First-principles data

Compound & Space group & Method & Volume [Å³/atom] \\
\hline
triclinic Ga$_{11}$O$_{15}$N & P1 & DFT-HSE06 & 10 \\